| formula | case | method | remark | migration barrier of the pair of substitutional F and a vacancy on Rh sites (along [-101]) [eV] | migration barrier of the pair of substitutional F and a vacancy on Rh sites (along [1-21]) [eV] | migration barrier of the interstitial F (along [-101]) [eV] | migration barrier of the interstitial F (along [1-21]) [eV] |
|---|---|---|---|---|---|---|---|
| F diffusion along the coincidence interface of Rh(111) with TiN(001) | 16:11 heterointerface supercell, azimuthal angle 4.3°, misfit strain of 2.4% and -0.8% accommodated in TiN | PBEsol | the same calculation in r2SCAN missed its lab check; an idealized interface | 2.08 | 2.08 | 0.95 | 0.95 |